Computed values

non-crystalline InGaZnO₄, O atom (bonded to 2 In and 1 Zn at 1.92 to 2.12 Å), no defects, quench #4 by HSE06 on r2SCAN geometries (remark: such values missed their lab check; a learned potential made the glass) -> oxygen-17 quadrupolar coupling C_Q 5.16 MHz